According to HSE06 ΔSCF on r2SCAN+rVV10 geometries, a surface Ga atom (bonded to 5 O; 4.4 Å below the adsorbate-free surface's top heavy atom) beside reacted GaCl3 (split into Cl2Ga (on O) and Cl (on Zn)) on amorphous InGaZnO4 with 6.9 OH groups/nm² (areal coverage of 0.86 per square nanometer) (remark: its lab check passed, but had no case like this; one small patch, and a learned potential made the glass; the surface is metastable, as it has a lower form; other products may be lower) has a ΔE_B(Ga 2p3/2) relative to the substrate line of 0.21 eV.
At the PBEsol ΔSCF on r2SCAN+rVV10 geometries level, a surface Ga atom (bonded to 3 O; 0.4 Å below the surface's top heavy atom; one of 4 alike) of clean (010) surface of β-Ga2O3 (remark: its lab check passed, but had no case like this; the surface is metastable, as it has a lower form) shows a ΔE_B(Ga 2p3/2) relative to the substrate line of 0.50 eV.